DFT results

Formula	Space group	Case	Functional	Band gap by PBE0 with 19% exact exchange [eV]
Hg2Mo2O7	P-1	share: 19	PBE0 with 19% exact exchange	3.58